Calculations on La2Rh2B2CN (space group P4mm) (1 + 1 superlattice) with DFT-r2SCAN yield a density of 7.649 g/cm³, a mean distance to the nearest neighbour of 1.941 Å, a lattice constant a of 3.869 Å, a lattice constant c of 7.706 Å, a mean distance from N to its nearest neighbour of 1.445 Å and a mean distance from C to its nearest neighbour of 1.518 Å.
Measurements on NbAl3 (I4/mmm) find a = 3.832, c = 8.597 Å (D0_22, polycrystal, about 0.9 at.% Ni dissolved, X-ray diffraction). Measurements on NbAl3 (DO22, I4/mmm) find a density of 4.5 g/cm³ (approximate). With DFT-r2SCAN, we obtain for D022 NbAl3 (space group I4/mmm) a density of 4.579 g/cm³, a mean distance to the nearest neighbour of 2.711 Å, a lattice constant a of 3.834 Å, a lattice constant c of 8.577 Å and a mean distance from Nb to its 12 nearest neighbours of 2.821 Å.
Calculations on SrCaNb2O6 (space group P4/mmm) (1 + 1 superlattice) with DFT-r2SCAN yield a density of 5.243 g/cm³, a mean distance to the nearest neighbour of 2.168 Å, a lattice constant a of 4.018 Å, a lattice constant c of 8.034 Å, a mean distance from Sr to its 12 nearest neighbours of 2.857 Å and a mean distance from Ca to its 12 nearest neighbours of 2.825 Å.
With DFT-HSE06, we obtain for Rb2AgAuC4 (space group Pmmm) ((1,1) superlattice) a density of 3.858 g/cm³, a mean distance to the nearest neighbour of 1.959 Å, a lattice constant a of 5.180 Å, a lattice constant b of 5.276 Å, a lattice constant c of 8.250 Å and a mean distance from Au to its 2 nearest neighbours of 1.972 Å.
With DFT-r2SCAN, we obtain for Ir4GaSn2Pb (space group P-6m2) ((2,2) superlattice) a density of 13.88 g/cm³, a mean distance to the nearest neighbour of 2.655 Å, a lattice constant a of 3.957 Å, a lattice constant c of 22.64 Å, a mean distance from Pb to its 6 nearest neighbours of 2.739 Å and a mean distance from Ga to its 6 nearest neighbours of 2.620 Å.
Calculations on CrRu2ZnGa (space group P4/mmm) ((1,1) superlattice) with DFT-r2SCAN yield a density of 9.646 g/cm³, a mean distance to the nearest neighbour of 2.581 Å, a lattice constant a of 3.007 Å, a lattice constant c of 14.82 Å, a mean distance from Zn to its 12 nearest neighbours of 2.730 Å and a mean distance from Ga to its 12 nearest neighbours of 2.732 Å.
With DFT-PBEsol, we obtain for Zr4MnFe3 (space group P4/mmm) a density of 7.959 g/cm³, a mean distance to the nearest neighbour of 2.696 Å, a lattice constant a of 3.128 Å, a lattice constant c of 12.52 Å and a mean distance from Zr to its 8 nearest neighbours of 2.710 Å.
With DFT-r2SCAN, we obtain for TaNbAu6Zn4 (space group P4/mmm) ((1,1) superlattice) a density of 14.61 g/cm³, a mean distance to the nearest neighbour of 2.776 Å, a lattice constant a of 2.959 Å, a lattice constant c of 22.30 Å, a mean distance from Nb to its 12 nearest neighbours of 2.912 Å and a mean distance from Ta to its 12 nearest neighbours of 2.903 Å.
Calculations on Ca2MoSeO8 (space group P2/c) ((2,2) superlattice) with DFT-r2SCAN yield a density of 4.157 g/cm³, a mean distance to the nearest neighbour of 1.835 Å, a lattice constant a of 5.146 Å, a lattice constant b of 11.50 Å, a lattice constant c of 5.171 Å and a β of the conventional cell of 90.00 °.
Calculations on In4TeS (space group Cm) (1 + 1 superlattice) with DFT-PBEsol yield a density of 6.298 g/cm³, a mean distance to the nearest neighbour of 2.813 Å, a lattice constant a of 12.67 Å, a lattice constant b of 4.104 Å, a lattice constant c of 6.278 Å and a β of the conventional cell of 91.86 °.
As measured, Mn (bcc) has a density of 7.44 g/cm³ (293 K). With DFT-r2SCAN, we obtain for elemental manganese (space group Im-3m) a density of 8.688 g/cm³, a mean distance to the nearest neighbour of 2.389 Å, a lattice constant a of 2.759 Å and a mean distance from Mn to its 8 nearest neighbours of 2.389 Å.
With DFT-r2SCAN, we obtain for MoW (space group P4/nmm) (4 + 4 superlattice) a density of 14.73 g/cm³, a mean distance to the nearest neighbour of 2.735 Å, a lattice constant a of 3.159 Å, a lattice constant c of 12.64 Å, a mean distance from W to its 8 nearest neighbours of 2.739 Å and a mean distance from Mo to its 8 nearest neighbours of 2.733 Å.
Calculations on Ir4In3Pb3 (space group P2/c) (2 + 2 superlattice) with DFT-r2SCAN yield a density of 13.88 g/cm³, a mean distance to the nearest neighbour of 2.760 Å, a lattice constant a of 5.578 Å, a lattice constant b of 9.266 Å, a lattice constant c of 8.029 Å and a β of the conventional cell of 90.25 °.
With DFT-r2SCAN, we obtain for Hf6SnGeN2 (space group Amm2) ((1,1) superlattice) a density of 12.82 g/cm³, a mean distance to the nearest neighbour of 2.364 Å, a lattice constant a of 8.675 Å, a lattice constant b of 3.414 Å, a lattice constant c of 11.29 Å and a mean distance from Ge to its 8 nearest neighbours of 2.780 Å.
Experimentally, CaO (Fm-3m) has a density of 3.3453 g/cm³ (rock salt, 299 K, X-ray density) and a = 4.81 Å (face-centred cubic). Calculations on burnt lime with DFT-r2SCAN yield a density of 3.379 g/cm³, a mean distance to the nearest neighbour of 2.397 Å, a lattice constant a of 4.795 Å and a mean distance from Ca to its 6 nearest neighbours of 2.397 Å.
Calculations on Sr2Y2Ag2SeSTe4 (space group Amm2) with DFT-r2SCAN yield a density of 5.759 g/cm³, a mean distance to the nearest neighbour of 2.797 Å, a lattice constant a of 10.76 Å, a lattice constant b of 4.384 Å, a lattice constant c of 14.56 Å and a mean distance from Ag to its 4 nearest neighbours of 2.698 Å.
Calculations on Sr2CaIn2Sb4 (space group C2/m) with DFT-r2SCAN yield a density of 5.260 g/cm³, a mean distance to the nearest neighbour of 3.017 Å, a lattice constant a of 16.92 Å, a lattice constant b of 4.595 Å, a lattice constant c of 7.942 Å and a β of the conventional cell of 107.7 °.
In the lab, Fe0.2Ni0.8 (alloy, fcc, Fm-3m) shows a density of 8.65 g/cm³ (298 K). With DFT-r2SCAN, we obtain for FeNi4 (space group I4/m) a density of 8.958 g/cm³, a mean distance to the nearest neighbour of 2.468 Å, a lattice constant a of 5.538 Å, a lattice constant c of 3.513 Å and a mean distance from Fe to its 12 nearest neighbours of 2.481 Å.
With DFT-r2SCAN, we obtain for Na2TiAlTe4 (space group P-3m1) ((1,1) superlattice) a density of 4.875 g/cm³, a mean distance to the nearest neighbour of 2.919 Å, a lattice constant a of 4.072 Å, a lattice constant c of 14.97 Å, a mean distance from Ti to its 6 nearest neighbours of 2.848 Å and a mean distance from Al to its 6 nearest neighbours of 2.816 Å.
Calculations on HfZrNi4Si4 (space group Cmme) ((2,2) superlattice) with DFT-r2SCAN yield a density of 7.623 g/cm³, a mean distance to the nearest neighbour of 2.374 Å, a lattice constant a of 5.288 Å, a lattice constant b of 9.613 Å, a lattice constant c of 10.57 Å and a mean distance from Hf to its 16 nearest neighbours of 2.961 Å.
With DFT-PBEsol, we obtain for Co2ZnSi (space group P4/mmm) a density of 8.119 g/cm³, a mean distance to the nearest neighbour of 2.372 Å, a lattice constant a of 2.695 Å, a lattice constant c of 5.950 Å and a mean distance from Co to its 13 nearest neighbours of 2.524 Å.
Calculations on Nb3TaTiMo2 (space group R-3m) (2 + 2 superlattice) with DFT-r2SCAN yield a density of 9.726 g/cm³, a mean distance to the nearest neighbour of 2.703 Å, a lattice constant a of 4.604 Å, a lattice constant c of 39.03 Å, a mean distance from Ta to its 14 nearest neighbours of 3.003 Å and a mean distance from Ti to its 14 nearest neighbours of 2.991 Å.
With DFT-r2SCAN, we obtain for LaCoGe2Si (space group I4mm) a density of 6.862 g/cm³, a mean distance to the nearest neighbour of 2.459 Å, a lattice constant a of 4.306 Å, a lattice constant c of 9.688 Å and a mean distance from Co to its 5 nearest neighbours of 2.339 Å.
Experimentally, Ti2Cd (I4/mmm) has a = 2.865, c = 13.42 Å (MoSi2 type). With DFT-r2SCAN, we obtain for Ti2Cd (space group I4/mmm) a density of 6.341 g/cm³, a mean distance to the nearest neighbour of 2.821 Å, a lattice constant a of 2.843 Å, a lattice constant c of 13.49 Å and a mean distance from Cd to its 12 nearest neighbours of 3.030 Å.
With DFT-PBEsol, we obtain for MgZnC (space group R-3m) ((4,4) superlattice) a density of 4.607 g/cm³, a mean distance to the nearest neighbour of 2.236 Å, a lattice constant a of 3.728 Å, a lattice constant c of 36.55 Å, a mean distance from Mg to its 4 nearest neighbours of 2.300 Å and a mean distance from Zn to its 4 nearest neighbours of 2.267 Å.
With r2SCAN+D3(BJ), we obtain for HfTiBr3Cl3 (space group P31m) ((3,3) superlattice) a density of 4.313 g/cm³, a mean distance to the nearest neighbour of 2.525 Å, a lattice constant a of 6.513 Å, a lattice constant c of 18.00 Å, a mean distance from Br to its 2 nearest neighbours of 2.616 Å and a mean distance from Cl to its 2 nearest neighbours of 2.464 Å.
With DFT-r2SCAN, we obtain for La2Rh2Pd2BiSbAs2 (space group P4mm) ((1,1) superlattice) a density of 9.232 g/cm³, a mean distance to the nearest neighbour of 2.708 Å, a lattice constant a of 4.551 Å, a lattice constant c of 10.22 Å, a mean distance from Sb to its 5 nearest neighbours of 2.660 Å and a mean distance from Bi to its 5 nearest neighbours of 2.756 Å.
Calculations on TaNbB4 (space group P6/mmm) (1 + 1 superlattice) with DFT-r2SCAN yield a density of 9.566 g/cm³, a mean distance to the nearest neighbour of 2.004 Å, a lattice constant a of 3.095 Å, a lattice constant c of 6.633 Å, a mean distance from Ta to its 12 nearest neighbours of 2.429 Å and a mean distance from Nb to its 12 nearest neighbours of 2.447 Å.
With DFT-r2SCAN, we obtain for Ti2Zn3Rh3 (space group R-3m) (2 + 2 superlattice) a density of 8.731 g/cm³, a mean distance to the nearest neighbour of 2.592 Å, a lattice constant a of 5.486 Å, a lattice constant c of 26.29 Å, a mean distance from Rh to its 12 nearest neighbours of 2.707 Å and a mean distance from Zn to its 12 nearest neighbours of 2.742 Å.
With DFT-PBEsol, we obtain for Co5Pd (space group P-6m2) a density of 9.912 g/cm³, a mean distance to the nearest neighbour of 2.434 Å, a lattice constant a of 2.532 Å, a lattice constant c of 12.11 Å and a mean distance from Pd to its 12 nearest neighbours of 2.581 Å.
Experiment gives Sb (trigonal, R-3m) a density of 6.62 g/cm³ (293 K). With DFT-r2SCAN, we obtain for elemental antimony (space group I41/amd) a density of 6.938 g/cm³, a mean distance to the nearest neighbour of 3.115 Å and a mean distance from Sb to its 6 nearest neighbours of 3.149 Å.
Calculations on Ti2HfTaC2N2 (space group Cm) ((1,1) superlattice) with DFT-r2SCAN yield a density of 9.877 g/cm³, a mean distance to the nearest neighbour of 2.164 Å, a lattice constant a of 10.29 Å, a lattice constant b of 3.116 Å, a lattice constant c of 5.405 Å and a β of the conventional cell of 100.1 °.